Calculated properties

IrNi (#123) / r2SCAN / atomic volume: 12.4 Å³ per atom
CuAuCdSiTe$_4$ (#82) / SCAN+rVV10 / atomic volume: 28.3 Å³ per atom
ordered Sc$_3$Si$_{0.5}$Ge$_{0.5}$C (#225) / SevenNet-0 (machine-learned potential) / atomic volume: 17.2 Å³ per atom
MgB2GeN4 (I-42m), +2.4% uniaxial strain along [100] / PBEsol / atomic volume: 8.5 Å³ per atom
ordered Zr$_{0.5}$Ti$_{0.5}$Ta$_2$Mo$_3$ (#12) / EAM (force field) / atomic volume: 16.9 Å³ per atom
Sc$_3$Se$_2$SF$_3$ (#155) / optPBE-vdW / atomic volume: 15.7 Å³ per atom
CdSiBi$_2$ (#122) / PBEsol / atomic volume: 33.0 Å³ per atom
Sr$_2$ZnGa$_3$Al$_4$ (#115) / vdW-DF-C09 / atomic volume: 20.8 Å³ per atom
Sn2Si5C (Cmm2) / PBEsol / atomic volume: 20.2 Å³ per atom
FrYTe2 (P63/mmc) / r2SCAN+SOC / atomic volume: 40.6 Å³ per atom
CuPtB$_2$ (#119), at 4.5 GPa / vdW-DF-cx / atomic volume: 12.4 Å³ per atom
Mo3Rh2Co (P-6m2), at 4 GPa / PBEsol / atomic volume: 13.6 Å³ per atom
BeHg$_3$S$_4$ (#121), +1% biaxial strain in the (001) plane / r2SCAN+D3(BJ)-ATM / atomic volume: 22.3 Å³ per atom
Hg$_2$ZnSe$_2$Te (#119) / PBEsol / atomic volume: 28.2 Å³ per atom
V$_3$Te$_2$ (#139) / LDA / atomic volume: 18.3 Å³ per atom
Ba$_2$AlNbO$_6$ (#225) / PET-OMat-S (machine-learned potential) / atomic volume: 13.1 Å³ per atom